First-principles data

According to PBEsol ΔSCF on r2SCAN geometries, a scandium-for-silicon substitution next to a chlorine-for-carbon substitution in 4H-SiC in P6₃mc, hexagonal (4H polytype, charge -2, on the C site with 4 Si at 1.88 to 1.90 Å and the Si site with 4 C at 1.88 to 1.89 Å, atom: Sc with 3 C at 2.07 to 2.14 Å and 1 Cl at 2.31 Å, part of the defect) (remark: such values missed their lab check, which had only other elements; less sure, as charge may have moved towards the hole) has a Sc 2p binding energy minus that of scandium substituting for silicon in charge state -1 of -0.01 eV.
According to r2SCAN ΔSCF, a tin-for-gallium substitution next to a scandium-for-gallium substitution in hexagonal GaN (charge +1, atom: Sc with 4 N at 2.04 to 2.10 Å, part of the defect) (remark: such values missed their lab check, which had only other elements) has a Sc 2p binding energy minus that of scandium substituting for gallium in charge state 0 of 0.45 eV, an initial-state contribution to the Sc 2p core-level shift relative to substitutional Sc on the Ga site in charge state 0 of 0.45 eV and a Sc 2p XPS shift due to final-state effects (referenced to scandium substituting for gallium in the 0 charge state) of 0.00 eV.